## Nb$_5$Bi$_4$ (I4/m)
DFT (r2SCAN) results
E$_f$: -0.04 eV atom⁻¹

## CaPd$_{15}$Bi$_4$ (P4/mmm)
DFT (r2SCAN) results
E$_f$: -0.29 eV atom⁻¹